{"formula": "Bi10CuLaO28Ta4", "sg": "P1", "case": "(110) surface", "xc": "DFT (r2SCAN)", "remark": "perhaps lowered by a distortion", "surface energy γ [J/m2]": 0.67}
{"formula": "Tl2HfO3", "sg": "P21", "case": "(10-1) surface", "xc": "r2SCAN+rVV10", "surface energy γ [J/m2]": 0.47}